Within HISS, the Hf_Zr defect (13-fold site) in Sc-Zr-Fe compound ScZr₂Fe in P4mm (1 in 16) is found to have a D(E) averaged from about 0.4 eV below to about 0.4 eV above E_F of 0.515 states/eV per atom.

Within r²SCAN, the Hf-Ag compound Hf₃Ag in Pm3̄n is found to have a D(E) averaged from about 0.4 eV below to about 0.4 eV above E_F of 1.004 states/eV per atom.

The Pd_Ni defect (next to 4 Cu, 1 Sb and 3 Sn) in Ni₆Cu₃Sn₂Sb (nickel copper tin antimonide) in P3̄m1 (1 in 24) was studied in HSE, where its D(E) averaged from about 0.4 eV below to about 0.4 eV above E_F equals 0.361 states/eV per atom.

Sb₂As₂Te₃ in Pm was studied in r²SCAN+D3(BJ), where its D(E) averaged from about 0.4 eV below to about 0.4 eV above E_F equals 0.162 states/eV per atom.

Within GGA-PBEsol, the Sc_Ti defect in Ti-V-Al compound TiVAl₂ in P4/mmm (1 in 9) is found to have a D(E) averaged from about 0.4 eV below to about 0.4 eV above E_F of 0.793 states/eV per atom.

Ag substituting for Cr in Cr3Si in Pm-3n (1 in 24) was studied in rev-vdW-DF2, where its D(E) averaged from about 0.4 eV below to about 0.4 eV above E_F equals 0.780 states/eV per atom.

Within r²SCAN+SOC, Sc substituting for Ti in ZrTiIr2Co2Zn2 in P-4m2 (1 in 4) (remark: doubtful: the average over energy may be far from the value at the Fermi level itself, and can even change the other way) is found to have a D(E) averaged from about 0.4 eV below to about 0.4 eV above E_F of 0.290 states/eV per atom.

The Li_Pd defect in Co-Pd-Ni compound Co₂PdNi₂ in R3m (25% Li) was studied in GGA-PBEsol, where its D(E) averaged from about 0.4 eV below to about 0.4 eV above E_F equals 1.138 states/eV per atom, its spin polarization near the Fermi level equals -64.88 %, its total magnetization of the cell equals 19.24 μB and its largest on-site spin moment equals 1.769 μB.

the Mg-Au compound Mg₇Au in Fm3̄m was studied in DFT-LDA (remark: doubtful), where its D(E) averaged from about 0.4 eV below to about 0.4 eV above E_F equals 0.489 states/eV per atom.

Within r²SCAN, Sc₄As₃Te in P6₃/mmc is found to have a D(E) averaged from about 0.4 eV below to about 0.4 eV above E_F of 0.311 states/eV per atom.

A neutral Ti-on-Ge antisite in Ti3Ge in Pm-3n (32-atom cell) was studied in HISS, where its D(E) averaged from about 0.4 eV below to about 0.4 eV above E_F equals 0.890 states/eV per atom.

Within HISS, Al substituting for B in Ni2B in I4/mcm (6.25% Al) is found to have a D(E) averaged from about 0.4 eV below to about 0.4 eV above E_F of 0.344 states/eV per atom.

The Vac_Sc⁰ defect in Sc₄Os₇Ge₆ (scandium osmium germanide) in Im3̄m (34-atom cell) was studied in GGA-PBEsol, where its D(E) averaged from about 0.4 eV below to about 0.4 eV above E_F equals 0.745 states/eV per atom.

Within BEEF-vdW, GeSi₁₂C₃ in P1 is found to have a D(E) averaged from about 0.4 eV below to about 0.4 eV above E_F of 0.111 states/eV per atom.

Hf₄ZnInN₂ (hafnium zinc indium nitride) in P6̄m2 was studied in HSEsol, where its D(E) averaged from about 0.4 eV below to about 0.4 eV above E_F equals 0.260 states/eV per atom.

Within HSE, the Vac_Sc⁰ defect in ScFeGe (scandium iron germanide) in P4/nmm (24-atom cell) is found to have a D(E) averaged from about 0.4 eV below to about 0.4 eV above E_F of 0.291 states/eV per atom, a spin polarization near the Fermi level of -39.71 %, a total magnetization of the cell of 23.32 μB and a largest on-site spin moment of 3.187 μB.